DFT results

[ωB97M-V//r2SCAN+rVV10] Si(100)-(2×1):H with one H per dimer atom, reaction Si-H* + HfCp(NMe2)3 → Si-NMe2* + HfH(C5H5)(NMe2)2 (HfCp(NMe2)3 = (cyclopentadienyl)tris(dimethylamido)hafnium), slab cell with a surface area of 1.18 nm² (remark: r2SCAN+rVV10 missed its lab check on barriers; a lower path may exist): ETS − EIS, with the adsorbed state as initial state (IS) = 1.12 eV, transition-state level, with the zero of energy at the separated reactants = 0.31 eV
[DFT (PBEsol)] MoSi2, [1-10]-oriented step edge on the (110) face, C11b structure, unreconstructed, one layer high, from the vicinal (2 2 -1) surface with terraces 15.6 Å wide, lowest-energy edge termination in PBEsol at midway chemical potentials, whose least coordinated atom is Si with 5 neighbours, with 1 more Si atom per period than the crystal and its terraces would have (remark: such dipoles came out smaller than the few measured ones): step-induced dipole moment μ per edge repeat (μ > 0 lowers the work function) = -0.110 D
[HSE06 hybrid DFT] oxygen vacancy near the a-Al2O3/a-SiO2 interface, distance to interface 2 = 4.5 Å, in a-SiO2, Si coordination number 2 (remark: one site in one model): net spin magnetic moment in charge state 0 = 0.00 μ_B, minimum Si–Si distance across the vacancy (q = 0) = 2.39 Å
[r2SCAN+rVV10] clean W(110) surface, MoF6 adsorbed on a full inhibitor layer of trimethoxy(propyl)silane (bound by Si(nPr)(OMe)3 → SiC5H13O2* + CH2O* + ½ H2; 2.0 per nm²), less one molecule per cell,, slab cell with a surface area of 1.48 nm² (remark: the reference layer relaxed to a lower form): minimum interatomic distance between F of the adsorbed molecule and W of the substrate surface = 2.07 Å, z-position of the precursor Mo relative to the top heavy atom of the undisturbed layer = -1.7 Å, net QTAIM (Bader) charge of the adsorbed species = -1.65 e
[rev-vdW-DF2//r2SCAN+rVV10] amorphous SiO2 with 4.1×10¹⁴ OH/cm², reaction O-H* + MoCp2H2 → O-MoH(C5H5)2* + H2 (MoCp2H2 = bis(cyclopentadienyl)dihydridomolybdenum), slab cell with a surface area of 1.45 nm² (remark: not checked against measurements; one patch of a glass that a learned potential made; the reference surface relaxed to a lower form; the slab has a lower form; the surface rearranged as it relaxed): reaction energy from the separated reactants to the adsorbed products = -0.92 eV, ΔE, separated reactants → separated products = -0.86 eV, energy of desorption of the volatile product = 0.06 eV
[r2SCAN + T-matrix and Boltzmann transport] ZnInGaO4 (space group No. 160), Li replacing Zn, ordered model, q = -1, n_def = 1×10²⁰ cm⁻³, without phonon-carrier scattering (remark: this method missed its lab check on dopants that give free carriers; the defect's scattering is probably a little low; the real, disordered material conducts heat much less well): in-plane (⊥ c) lattice thermal conductivity at 300 K = 24.1 W/m·K, κL ∥ c at 300 K = 18.6 W/m·K
[LAK on r2SCAN geometries] amorphous In-Ga-Zn oxide (In:Ga:Zn = 4:1:1), O atom (bonded to 3 In at 2.06 to 2.09 Å), defect-free, quenched sample 3 (remark: such values missed their lab check; a learned potential made the glass): oxygen-17 quadrupolar coupling C_Q = 4.68 MHz
[HISS] V_O+H+F near the interface of amorphous HfO2 on amorphous In3GaZn2O8, d_int = 0.5 Å (in a-In3GaZn2O8, from interface #1) (remark: one site in one model; shallow levels aren't counted): stable charge state at the a-In3GaZn2O8 VBM = 2 e, defect charge state with the Fermi level at the conduction band edge of amorphous In3GaZn2O8 = 0.00 e
[HSE06 on r2SCAN geometries] amorphous mixed oxide of indium, gallium and zinc in the atomic proportions 5:1:3, O atom (bonded to 2 In and 2 Zn; 3.07 Å from the defect) at an O vacancy (charge 0; the missing O was bonded to 3 In; nearest metals In at 2.0 Å, Zn at 2.2 Å, In at 2.4 Å, In at 2.5 Å and In at 2.9 Å) (remark: such values missed their lab check; a learned potential made the glass; the structure isn't a minimum in HSE06; it may ionize in a larger cell): oxygen-17 quadrupolar coupling C_Q = 2.74 MHz
[HSE06 on r2SCAN+rVV10 geometries] wurtzite Ga0.75Sc0.25N with B on 2.08% of the cation sites, stress-free, one quasi-random Ga35Sc12BN48 cell (remark: this method missed its lab check): calculated bandgap energy (counting any defect levels) = 3.7 eV
[RPBE//rev-vdW-DF2] reaction RhCp(CO)2* → Rh(CO)2* + (Cp)* on Rh(111) precovered with 1.3 (Cp) per nm², lateral cell area: 1.57 nm² (remark: it may split as it lands; DFT didn't follow the whole path): forward activation barrier from the adsorbed reactant = 0.83 eV
[r2SCAN meta-GGA] amorphous In2O3, O atom (bonded to 3 In at 2.07 to 2.14 Å), defect-free, quenched sample 2 (remark: such values missed their lab check; a learned potential made the glass): oxygen-17 quadrupolar coupling C_Q = 4.70 MHz, electric-field-gradient (EFG) asymmetry η = 0.39
[RPBE//rev-vdW-DF2] the reaction CH3O* → CH3* + O* on Al-terminated RuAl(100) (remark: not checked against measurements): ΔrE for separately adsorbed species = -0.73 eV
[r2SCAN+rVV10] HF/hydroxylated m-HfO2(001), θ(HF) = 1.9 nm⁻², bridging OH before adsorption 7.6 nm⁻², A = 1.05 nm² per surface cell (remark: from a provisional projection): avg. ICOHP (Hf–O back bonds, intact), before modification, surface Hf binding 1 added F = -5.05 eV, mean ICOHP of the intact Hf–O back bonds after modification, for surface Hf bonded to 1 added F = -4.35 eV
[rev-vdW-DF2] decomposition of H2* to 2 H* on Si-terminated TaSi2(10-12) (remark: DFT didn't follow the whole path): H···H distance in the TS, breaking bond = 0.78 Å, magnitude of the imaginary vibrational wavenumber at the saddle point, slab kept rigid = 502 cm^-1, net charge on the adsorbate at the saddle point (Bader partitioning) = -0.06 e, zero-point energy contribution to the forward activation barrier = 0.06 eV
[r2SCAN meta-GGA] V_OH defect (one H inside an O vacancy) in a-In-Ga-Zn-O with In:Ga:Zn = 3:1:2, net charge +1, H bridging three In atoms at 1.95, 2.14 and 2.43 Å, minimum H–O separation 2.59 Å (remark: a learned potential made the glass; this method's wavenumbers just missed their lab check): harmonic ν_max of H = 1199 cm^-1, net Bader charge of H = -0.50 e
[PBEsol + defect scattering theory] Ir (space group No. 225), substitutional Ga: residual resistivity per atomic percent in the dilute limit = 3.91 μΩ cm per at.%
[rev-vdW-DF2] Si0.25Ge0.75(001)-2×1:H (termination intact outside the reaction site), band of the rock of SiH3 bonded to Si (mixed with the motion of the slab's own bonds; 4 modes per cell) at the reacting site after the step Si2H6(g) → SiH3* + SiH3* (at the two atoms of one dimer (bare Si and bare Si)), A_cell = 2.5 nm² (remark: the product may have lower forms): mean harmonic wavenumber weighted by IR intensity = 497 cm^-1
[rev-vdW-DF2] CH2CHCHC adsorbed on the Ru(0001) surface: adsorbate net charge from Bader charge analysis = -0.64 e, ΔΦ_ads at an area of 1.02 nm² per adsorbate = -0.56 eV, largest harmonic frequency of the adsorbed species = 3072 cm^-1
[DFT (PBEsol)] adatom of aluminum on the Al-terminated (110) facet of the C2/m phase of CuAl, ideal cleavage, energetically preferred termination, indexed in the cell with β = 125° (remark: the same calculation in r2SCAN missed its lab check on pure metals' adatoms; this ideal face wouldn't be stable in equilibrium; the path runs obliquely to this direction): migration barrier along [1-10] = 0.52 eV, diffusion barrier Em perpendicular to [1-10] = 0.52 eV
[PBE0-D3(BJ)//ωB97X-D3(BJ)] gaseous ZnEt2(NH3), name: amminediethylzinc (remark: not checked against measurements; more diffuse functions might bind the anion more; the ion is at best metastable): VDE of the anionic complex of weakly interacting fragments = 0.30 eV
[r2SCAN-D4//ωB97X-D3(BJ)] the gas-phase reaction SiCl3(CH2CH2CH3) + Si(NH2)3 → SiCl2(CH2CH2CH3) + SiCl(NH2)3, second reactant: a molecular model of a K centre, which is a threefold Si with an unpaired electron; surface modeled: silicon nitride (remark: not checked against measurements): enthalpy of reaction at 298 K = -30.0 kJ mol⁻¹
[DFT (PBEsol)] perovskite SrTiO3 with 1 Y for Ti and 1 Ta for Ti in 4 formula units, lowest arrangement found, stress-free, space group P1 (remark: not checked against measurements): lowest zone-center optical phonon frequency of the 20-atom cell without LO-TO splitting = 62 cm^-1, highest long-wavelength optical phonon frequency (20-atom cell, no longitudinal-transverse splitting) = 818 cm^-1
[r2SCAN+rVV10] clean Mo(110) surface, surface Mo atom (bonded to 10 Mo, and to 2 F of the adsorbate; 0.1 Å above the adsorbate-free surface's top heavy atom) beside reacted hexafluorobutadiene (split into C4F4 (on Mo) and 2 × F (on Mo)), at a coverage of 0.89/nm² (remark: other products may be lower): length of the shortest molybdenum–molybdenum bond = 2.66 Å, Mo-Mo bond length (max) = 3.17 Å, smallest r(Mo–F) to the adsorbed species = 2.12 Å, longest Mo–F bond length to the adsorbate = 2.27 Å